DFT results

| Crystal | Symmetry | System | Method | Remark | Result |
|---|---|---|---|---|---|
| α-aluminium oxide | No. 167 | zinc-germanium pair (Zn_Al–Ge_Al), ground-state configuration in each charge state | r2SCAN | the pair may not be bound; its two charges lie on unlike sites or axes; not checked against measurements | transition level above valence band (0/-2) 5.33 eV; pressure coefficient of the transition level's height above the valence band (0/-2) 38 meV/GPa; pressure coefficient of the transition level's depth below the conduction band (0/-2) 12 meV/GPa |
| an extra Au atom in amorphous Si3N4 | - | mean over cells' lowest sites | r²SCAN+rVV10 on r²SCAN geometries | not checked against measurements; a learned potential made the glass; charge or spin leaves the guest in some cells; the guest binds to a flaw of the glass in some cells; inside a band | transition level above valence band (+3/+2) -0.61 eV |
| ordered ZnSe0.25S0.75 | No. 215 | lithium interstitial, alloy with ordered site occupancies | r²SCAN with HSE06 band edges + a hydrogenic model with r²SCAN's band mass | a lower state may be missing; the host's gap may be too narrow | transition level above valence band (+1/0) 3.00 eV; transition level below conduction band (+1/0) 0.03 eV |
| B1 magnesia | - | sodium-boron pair (Na_Mg–B_Mg), ground-state configuration in each charge state | DD-r²SCAN | not checked against measurements | transition level above valence band (+1/0) 1.39 eV; pressure coefficient of the transition level's height above the valence band (+1/0) -15 meV/GPa; pressure coefficient of the transition level's depth below the conduction band (+1/0) 80 meV/GPa |